[DFT-HSE06] ordered Sc2Hf1.5Zr1.5Co2 (space group P-1) (remark: doubtful: it includes the strain energy of another functional's geometry): energy of mixing ΔE_mix (reference states: Sc2Zr3Co2 and Sc2Hf3Co2, both in space group C2/m) = -0.221 meV atom⁻¹